Simulation summary

With r2SCAN with HSE06's shift, we obtain for amorphous Ta72Si28 oxide (remark: a learned potential made the glass) a computed Tauc gap of 4.94 eV and a refractive index at 633 nm of 1.914.
With r2SCAN with HSE06's shift, we obtain for a-Hf0.53Ti0.25Sr0.22O1.78 (remark: a learned potential made the glass) a computed Tauc gap of 4.44 eV and a refractive index at 633 nm of 2.045.
Calculations on amorphous Si70Mg30 oxynitride with 60% N with r2SCAN with HSE06's shift (remark: a learned potential made the glass) yield a computed Tauc gap of 4.99 eV and a refractive index at 633 nm of 1.845.
Calculations on a-Si0.65Sr0.35O1.65 with r2SCAN with HSE06's shift (remark: a learned potential made the glass) yield a computed Tauc gap of 6.22 eV and a refractive index at 633 nm of 1.586.
Calculations on a-Zr0.48Ta0.42Hf0.1O2.21 with r2SCAN with HSE06's shift (remark: a learned potential made the glass) yield a computed Tauc gap of 4.79 eV and a refractive index at 633 nm of 2.176.
With r2SCAN with HSE06's shift, we obtain for amorphous silicon aluminum oxynitride (Al/(Si+Al) = 0.29, N/(N+O) = 0.51) (remark: a learned potential made the glass) a computed Tauc gap of 5.21 eV and a refractive index at 633 nm of 1.793.
Calculations on a-Ge0.29Sb0.26Te0.18Se0.27 with r2SCAN with HSE06's shift (remark: a learned potential made the glass; this method failed a lab check: Tauc gap, between like materials) yield a computed Tauc gap of 0.534 eV.
Calculations on a-Ga0.27Ge0.11Se0.62 with r2SCAN with HSE06's shift (remark: a learned potential made the glass; this method failed a lab check: Tauc gap, between like materials) yield a computed Tauc gap of 1.69 eV.
With r2SCAN with HSE06's shift, we obtain for amorphous Si89Al11 oxynitride with 9% N (remark: a learned potential made the glass) a computed Tauc gap of 6.40 eV and a refractive index at 633 nm of 1.528.
With r2SCAN with HSE06's shift, we obtain for a-Nb0.68Ti0.32O2.34 (remark: a learned potential made the glass) a computed Tauc gap of 4.10 eV and a refractive index at 633 nm of 2.241.
With r2SCAN with HSE06's shift, we obtain for a-Ti0.73Nb0.27O2.13 (remark: a learned potential made the glass) a computed Tauc gap of 4.09 eV and a refractive index at 633 nm of 2.363.
Calculations on amorphous Si70B23Ba7 oxynitride with 65% N with r2SCAN with HSE06's shift (remark: a learned potential made the glass) yield a computed Tauc gap of 4.67 eV and a refractive index at 633 nm of 1.825.
With r2SCAN with HSE06's shift, we obtain for amorphous Al43Te57 oxide (remark: a learned potential made the glass) a computed Tauc gap of 3.73 eV and a refractive index at 633 nm of 1.971.
With r2SCAN with HSE06's shift, we obtain for amorphous Si oxynitride with 21% N (remark: a learned potential made the glass) a computed Tauc gap of 5.77 eV and a refractive index at 633 nm of 1.566.
Calculations on a-Ta0.71Ti0.21Ge0.08O2.35 with r2SCAN with HSE06's shift (remark: a learned potential made the glass) yield a computed Tauc gap of 4.46 eV and a refractive index at 633 nm of 2.121.
With r2SCAN with HSE06's shift, we obtain for a-Y0.87Si0.08Ti0.05O1.57 (remark: a learned potential made the glass) a computed Tauc gap of 4.95 eV and a refractive index at 633 nm of 1.970.
With r2SCAN with HSE06's shift, we obtain for amorphous In62Al25Ga8Zn5 oxide (remark: a learned potential made the glass) a computed Tauc gap of 2.64 eV and a refractive index at 633 nm of 1.976.
With r2SCAN with HSE06's shift, we obtain for amorphous Hf49Zr22Al16Y13 oxide (remark: a learned potential made the glass) a computed Tauc gap of 5.35 eV and a refractive index at 633 nm of 2.049.
Calculations on a-Si0.61B0.29Na0.1O1.7 with r2SCAN with HSE06's shift (remark: a learned potential made the glass) yield a computed Tauc gap of 7.38 eV and a refractive index at 633 nm of 1.470.
Calculations on amorphous silicon aluminum oxynitride (Al/(Si+Al) = 0.48, N/(N+O) = 0.4) with r2SCAN with HSE06's shift (remark: a learned potential made the glass) yield a computed Tauc gap of 4.98 eV and a refractive index at 633 nm of 1.784.
Calculations on amorphous Ti38Zr33La29 oxide with r2SCAN with HSE06's shift (remark: a learned potential made the glass) yield a computed Tauc gap of 4.49 eV and a refractive index at 633 nm of 2.187.
Calculations on a-Al0.62Hf0.38O1.69 with r2SCAN with HSE06's shift (remark: a learned potential made the glass) yield a computed Tauc gap of 5.82 eV and a refractive index at 633 nm of 1.864.
With r2SCAN with HSE06's shift, we obtain for a-Ti0.62Zr0.38O2 (remark: a learned potential made the glass) a computed Tauc gap of 4.16 eV and a refractive index at 633 nm of 2.344.
With r2SCAN with HSE06's shift, we obtain for a-Ga0.43Sn0.42Zn0.09Al0.06O1.67 (remark: a learned potential made the glass) a computed Tauc gap of 2.64 eV and a refractive index at 633 nm of 1.974.